Computed values

DFT (r2SCAN) predicts that a neutral O vacancy in SnTa3O6 [P63, #173] (O-rich chemical potentials) has a defect formation energy of 5.38 eV.